{"formula": "MgSiₓGe₁₋ₓP₂ (x = 0.75)", "sg": "I4̄2d", "case": "disordered solid solution", "xc": "HSE06 hybrid DFT", "calculated band gap Eg [eV]": 2.01}